Si: silicon with 1 C, 1 F and 1 H added, and 3 Si removed, in charge state −1, structure c8541a by r²SCAN -> E_rel (start = 0) -0.60 eV